compound, symmetry, method, "resistivity × MFP, worst axis [×10⁻¹⁶ Ω m²]"
Sc6BiP2Se3, C2/m, DFT (r2SCAN), 52.2
Bi2In3, "C2/c, monoclinic", r²SCAN+rVV10, 33.3
Ru5Mo2SiB2, "P4/mbm, tetragonal", DFT (r2SCAN), 27.2
Ni5AlSi2, Pbam, DFT (r2SCAN), 16.0
Mo2C, "P-31m, trigonal", DFT (r2SCAN), 10.0
Zr5AgSn3, P63/mcm, DFT (r2SCAN), 52.3
Al2Ag2Ba, "P4/nmm, tetragonal", DFT (r2SCAN), 29.7
InIrDy, "P-62m, hexagonal", DFT (r2SCAN), 30.3